gas-phase silylation Pt(MeCp)(CH3)3 + SiH4 → Pt(MeCp)(SiH3)(CH3)2 + CH4; r2SCAN-D4//ωB97X-D3(BJ) (remark: not checked against measurements); H(products) − H(reactants) at 298 K: -121.0 kJ/mol
wurtzite GaN doped with 4.17% B on the cation sites, (0001) film at -2% biaxial strain, one quasi-random Ga46B2N48 cell, lowest unconstrained path found for polarization reversal in 48 formula units; r2SCAN+rVV10 (remark: not checked against measurements); energy barrier to polarisation reversal, ΔEb: 126.1 meV per formula unit
hydroxylated anatase TiO2(001) surface (4.7 terminal OH/nm²), Mo atom (in F5Mo; bonded to 5 F, and to O of the surface) of reacted MoF6 (split into F5MoO (with O from the slab, on Ti) and F (on Ti)), coverage 0.78 per nm²; HSE06 ΔSCF on r2SCAN+rVV10 geometries (remark: its lab check passed, but had no case like this; the real surface's full reconstruction is left out; its calibration, in a metal, may not carry over; other products may be lower; less sure, as electrons probably drifted into a level that the hole pulls down; functionals disagree widely; less sure for a transition metal in a compound); binding energy Eb of the molybdenum 3d5/2 level with respect to the vacuum level of the surface without adsorbates (calibrated to one measured line): 241.25 eV
fluorinated (111)-oriented bixbyite Y2O3 surface with 3.1 μ-F per nm²; PBEsol ΔSCF on r2SCAN+rVV10 geometries (remark: its lab check passed, but had no case like this); BE(O 1s) relative to E_vac for interior atoms ~4 Å beneath the surface (single-line experimental calibration): 534.22 eV
wurtzite ZnO (space group P63mc), Au incorporated on the Zn sublattice, charge 0, spin 1/2, about Cs symmetry, nucleus: O with 3 Zn at 1.94 to 2.02 Å and 1 Au at 2.04 Å, 2.04 Å from the atom with the most spin, mean of 2 alike; DD-PBE0 on HSE06 geometries; a_iso(¹⁷O): -10.7 MHz; anisotropic part b of the ¹⁷O hyperfine interaction (A∥ = a_iso + 2b): -15.9 MHz; ¹⁷O nuclear quadrupole coupling e²Qq/h: -3.40 MHz; Voronoi spin population of the atom: 0.090 electrons
O3 adsorbed on Ru(0001) precovered with 0.6 cymene per nm², 1.59 nm² cell, cymene: p-cymene; optB88-vdW//rev-vdW-DF2 (remark: the same calculation in rev-vdW-DF2 missed its lab check on clean surfaces; includes a transfer of charge that depends on the cell, and is probably overstated; an adsorbed state may be short-lived; only a state on top of the layer, and a chemisorbed one may have been missed; it may split as it lands); adsorption energy E_ads (negative = bound): -0.84 eV
gaseous TaCl5(PH3), name: pentachloro(phosphine)tantalum; ωB97X-D3(BJ); smallest tantalum–chlorine internuclear separation (central atom to ligand): 2.272 angstrom; longest Ta–Cl distance from the central atom to a ligand: 2.336 angstrom; distance between Ta and P: 2.662 angstrom; narrowest Cl–Ta–Cl angle: 88 °; widest Cl–Ta–Cl angle: 162 °; minimum Cl-Ta-P angle: 78 °
single gas-phase pair of neutral As and Ta atoms, lowest electronic state found, relative to the separate atoms; scalar-relativistic Hartree-Fock (remark: not checked against measurements); interaction energy ΔE_int at 0.8 Å: 485.5 eV; interaction energy ΔE_int at 0.9 Å: 299.4 eV